DFT-r2SCAN gives tetragonal lithium zinc oxide Li₁₀Zn₄O₉ in #137 an n-type DOS effective mass of 0.54 m_e, a 300 K effective density of conduction-band states N_C of 9.9e+18 per cm³, a CB1–CB2 separation of 0.89 eV, a m_h* of 3.3 m_e, a valence-band density-of-states effective mass of 4.5 m_e and a valence band effective density of states N_v at 300 K of 2.4e+20 per cm³. r2SCAN+rVV10 predicts that monoclinic rubidium sodium indium chloride Rb₂NaInCl₆ in #14 has an absolute value of the nuclear quadrupole coupling constant of sodium of 0.184 MHz, a highest Na NQR frequency of 0.095 MHz, an In-site V_zz of 0.26 ×10²¹ V/m², an EFG asymmetry parameter η at the In site of 0.30, an absolute value of the nuclear quadrupole coupling constant of indium of 4.82 MHz and a highest In NQR frequency of 0.797 MHz.